In<sub>3</sub>Se<sub>4</sub> (space group R-3m), -2.4% uniaxial strain along [1-100] by HSE06+D3(BJ) → density of states within about 0.2 eV of the Fermi level 0.147 states/eV per atom, energy relative to the unstrained cell 3.410 meV/atom, uniaxial stress, positive in tension -1.996 GPa
fluorite-type AuIn<sub>2</sub>, +1.5% biaxial strain in the (110) plane by WC → density of states within about 0.2 eV of the Fermi level 0.344 states/eV per atom, mean Fermi velocity 11.62 10⁵ m/s
Ag<sub>5</sub>Li<sub>4</sub> (space group I4/mmm), on the lattice of Ag5Cu4 by PBEsol → density of states within about 0.2 eV of the Fermi level 0.311 states/eV per atom
PtCo<sub>4</sub>Ni<sub>3</sub> (space group Pmm2), -2% biaxial strain in the (010) plane by HISS (remark: doubtful: the cells may be in different spin or electronic states, so their differences needn't come from the stated change) → density of states within about 0.2 eV of the Fermi level 0.301 states/eV per atom, spin polarisation near the Fermi level -30.18 %, largest spin moment on one atom 2.311 μB
Ni<sub>2</sub>AgCu<sub>5</sub> (space group C2/m), -2% biaxial strain in the (010) plane by PBEsol (remark: doubtful: the average over energy may be far from the value at the Fermi level itself, and can even change the other way) → density of states within about 0.2 eV of the Fermi level 0.546 states/eV per atom
AuCu<sub>2</sub>Li (space group I-4m2), +1.6% biaxial strain in the (110) plane by PBEsol → density of states within about 0.2 eV of the Fermi level 0.263 states/eV per atom, mean Fermi velocity 9.770 10⁵ m/s, energy relative to the unstrained cell 4.210 meV/atom, mean in-plane stress, positive in tension 3.231 GPa
D023 MnPd3 (space group I4/mmm) by MGGAC → density of states within about 0.2 eV of the Fermi level 0.658 states/eV per atom, spin polarisation near the Fermi level -36.82 %, largest spin moment on one atom 4.242 μB [experiment: ordered moment 4.1 μB (long-period Cu3Au-type superlattice, powder, for Mn, neutron diffraction)]
Li<sub>2</sub>CdTl (space group F-43m) by PBEsol → density of states within about 0.2 eV of the Fermi level 0.254 states/eV per atom, mean Fermi velocity 10.97 10⁵ m/s, shear modulus (Hill average) 18.59 GPa, Young's modulus (Hill average) 47.96 GPa, elastic constant C11 46.16 GPa, elastic constant C12 34.07 GPa
Ta<sub>2</sub>PtAl<sub>3</sub> (space group R-3m) by HSEsol+SOC → density of states within about 0.2 eV of the Fermi level 0.356 states/eV per atom
La<sub>2</sub>GaTe (space group R-3m) by N12 → density of states within about 0.2 eV of the Fermi level 0.634 states/eV per atom, mean Fermi velocity 3.465 10⁵ m/s, energy relative to the Cmcm structure 112.6 meV/atom
Ce2ZnNiN (space group P4/mmm) by LDA → density of states within about 0.2 eV of the Fermi level 2.035 states/eV per atom
Mn<sub>5</sub>Co (space group P-62m), +1.5% shear strain between [0001] and [11-20] by LDA → density of states within about 0.2 eV of the Fermi level 1.219 states/eV per atom
MoNbAs3 (space group C2/m), -1.6% biaxial strain in the (100) plane by r2SCAN → density of states within about 0.2 eV of the Fermi level 0.453 states/eV per atom, energy relative to the unstrained cell 6.580 meV/atom, mean in-plane stress, positive in tension -3.731 GPa
V<sub>3</sub>Se<sub>2</sub>Te<sub>4</sub> (space group P3m1), on the lattice of Mo3Se2Te4 by HSE06+D3(BJ) → density of states within about 0.2 eV of the Fermi level 0.089 states/eV per atom, spin polarisation near the Fermi level -49.69 %, largest spin moment on one atom 1.437 μB
HfAlGe (space group Cmcm), +0.75% biaxial strain in the (001) plane by LDA → density of states within about 0.2 eV of the Fermi level 0.421 states/eV per atom, energy relative to the unstrained cell 0.836 meV/atom, mean in-plane stress, positive in tension 1.165 GPa
cubic Laves phase TaCo<sub>2</sub> by r2SCAN+rVV10 → density of states within about 0.2 eV of the Fermi level 0.777 states/eV per atom, spin polarisation near the Fermi level 25.09 %, largest spin moment on one atom 1.491 μB
Mn<sub>2</sub>RuAuSb<sub>2</sub> (space group P-4m2), +3% uniaxial strain along [110], other dimensions held by rMS-RPBEl → density of states within about 0.2 eV of the Fermi level 0.600 states/eV per atom, spin polarisation near the Fermi level 12.46 %, largest spin moment on one atom 4.027 μB, energy relative to the unstrained cell 6.764 meV/atom, uniaxial stress, positive in tension 3.457 GPa
RuCoGe2Si2 (space group R-3m) by WC → density of states within about 0.2 eV of the Fermi level 0.341 states/eV per atom
LaCuO3 (space group Pm-3m), at 4 GPa by vdW-DF3-opt2 → density of states within about 0.2 eV of the Fermi level 0.220 states/eV per atom
WIr<sub>2</sub>Co (space group Cmcm) by PBEsol → density of states within about 0.2 eV of the Fermi level 0.833 states/eV per atom
AgCu<sub>2</sub>Cl<sub>4</sub> (space group P-42m), at 1 GPa by r2SCAN+rVV10 → density of states within about 0.2 eV of the Fermi level 1.046 states/eV per atom
Au<sub>5</sub>AgSb (space group P4/mmm) by PBEsol → density of states within about 0.2 eV of the Fermi level 0.424 states/eV per atom
Au4Cu4Ge (space group I4/mmm) by r2SCAN → density of states within about 0.2 eV of the Fermi level 0.287 states/eV per atom
Ti<sub>4</sub>MoPt<sub>3</sub> (space group P4/mmm), on the lattice of Ti4MoCo3 by r2SCAN → density of states within about 0.2 eV of the Fermi level 1.001 states/eV per atom
Mg<sub>5</sub>PrY<sub>2</sub> (space group I4/mmm) by PBEsol (remark: doubtful) → density of states within about 0.2 eV of the Fermi level 1.925 states/eV per atom, spin polarisation near the Fermi level 56.55 %
LaAg3Al2 (space group P6/mmm) by PBEsol+SOC → density of states within about 0.2 eV of the Fermi level 0.552 states/eV per atom
Ga2Al2NSb3 (space group Cm) by PBEsol → density of states within about 0.2 eV of the Fermi level 0.175 states/eV per atom
V<sub>5</sub>ReRu<sub>4</sub> (space group P4/mmm) by HSE06 → density of states within about 0.2 eV of the Fermi level 1.002 states/eV per atom
TiTaNiSi<sub>5</sub> (space group P4/mmm) by vdW-DF → density of states within about 0.2 eV of the Fermi level 0.594 states/eV per atom
YAg<sub>2</sub>Si<sub>2</sub> (space group I4/mmm) by LDA → density of states within about 0.2 eV of the Fermi level 0.215 states/eV per atom
MgPt<sub>5</sub>Sn (space group P4/mmm) by r2SCAN → density of states within about 0.2 eV of the Fermi level 0.633 states/eV per atom
Ti3MoAl2 (space group P4/mmm) by LAK → density of states within about 0.2 eV of the Fermi level 0.593 states/eV per atom